DFT results

Crystal, Symmetry, Method, Lattice parameter along the a axis [Å], Lattice parameter c [Å]
V9Ru2Ni2Ge, I4/mcm, DFT (PBE), 12.47, 4.801